Computed values

crystal  system  method  remark  ¹⁷O quadrupole coupling C_Q (eQV_zz/h) [MHz]
glassy InGaZnO4  O atom (bonded to 1 In, 1 Ga and 1 Zn; to 2 In, 1 Ga and 1 Zn without the defect; 3.79 Å from the defect) at interstitial H (charge +1; as a hydroxyl; nearest metals Zn at 2.5 Å, Ga at 2.5 Å, In at 2.6 Å, Zn at 2.6 Å and In at 2.9 Å)  HSE06 on r²SCAN geometries  such values missed their lab check; a learned potential made the glass; includes a lasting rearrangement of the glass  -2.64